| crystal | space group | case | functional | result |
|---|---|---|---|---|
| MgLa3Al | - | (001) film, about 11 Å thick ({110} on the underlying tetragonal axes), with Lu for the outermost La | DFT-PBEsol | electronic density of states near the Fermi level (within about 0.2 eV) 1.073 states/eV per atom |
| NbNi2Pt6 | - | (100) slab, film thickness ~11 Å, plane indexed on the ordered lattice, Pd replacing the outermost Pt atoms | DFT-r2SCAN | electronic density of states near the Fermi level (within about 0.2 eV) 0.902 states/eV per atom |
| SiTi5 | R32, no. 155 | - | BEEF-vdW | electronic density of states near the Fermi level (within about 0.2 eV) 0.961 states/eV per atom |
| Sc3Zr | P-6m2, no. 187 | - | DFT-r2SCAN | electronic density of states near the Fermi level (within about 0.2 eV) 1.827 states/eV per atom; Fermi velocity averaged over the Fermi surface 2.066 10⁵ m/s |